First-principles data

When a neutral Ru vacancy (V(Ru)) in rhombohedral CrRuFeGe [R3m] (32 atoms per supercell) is calculated with r²SCAN (remark: doubtful: the cell isn't fully relaxed), the total spin magnetic moment of the cell is 0.829 μB and the maximum spin magnetic moment on a single atom is 3.080 μB.

We ran PBEsol on N substituting for O in LaOH [F-43m] (1 in 8) and found that its total spin magnetic moment of the cell is 1 μB and its maximum spin magnetic moment on a single atom is 0.595 μB.

When Al incorporated on the Sn sublattice (Al(Sn)) in trigonal Hf2SnS3Se3 [P3m1] (substitution level 1/4) is calculated with HISS (remark: doubtful), the total spin magnetic moment of the cell is 0.500 μB and the maximum spin magnetic moment on a single atom is 0.059 μB.

When Ni incorporated on the Cu sublattice (Ni(Cu)) in CuAu-ordered CuAlSe2 (substitution level 1/8) is calculated with rVV10, the total spin magnetic moment of the cell is 1 μB and the maximum spin magnetic moment on a single atom is 0.550 μB.